## amorphous In-Ga-Zn oxide (In:Ga:Zn = 2:1:3), In atom (with a share of the trapped electrons; neighbours O at 2.06, 2.09, 2.14 and 2.24 Å; nearest metal Zn at 3.13 Å; 2.09 Å from the defect) at an O vacancy (charge 0; the missing O was bonded to 3 In and 1 Zn; nearest metals Zn at 1.9 Å, In at 1.9 Å, In at 2.1 Å, In at 2.3 Å and Ga at 3.3 Å)
r2SCAN ΔSCF results
remark: not checked against measurements; a learned potential made the glass
EB(In 3d) − ⟨EB(In 3d, defect-free film)⟩: -0.10 eV

## fluorinated α-Al2O3(0001), with 15.3 F per nm², reaction Al* + 3 F* + 2 iPrOH(g) → Al vacancy + AlF(OiPr)2(g) + 2 HF(g) at a top Al atom (originally bonded to 3 O and 3 F), 1.37 nm² cell
r2SCAN+rVV10 results
remark: this method missed its lab check on which materials etch
net reaction energy per atom removed: 5.81 eV

## amorphous indium gallium zinc oxide with an atomic ratio of In:Ga:Zn = 1:4:1, O atom (bonded to 2 In and 1 Ga; 3.06 Å from the defect) at interstitial H (charge -1; as H on metal; nearest metals Zn at 1.7 Å, In at 1.8 Å, Ga at 2.8 Å, Ga at 2.9 Å and Ga at 3.4 Å)
HSE06 on r2SCAN geometries results
remark: such values missed their lab check; a learned potential made the glass; usually not the lowest form at this charge
C_Q(¹⁷O): 6.28 MHz

## trimolybdenum silicide [Pm-3n], vacancy-mediated Cr diffusion, substituting for Mo, as a complex with a vacant Mo site
optB86b-vdW on r2SCAN geometries results
remark: the same calculation in r2SCAN missed its lab check
diffusion activation energy at constant vacancy concentration: 2.54 eV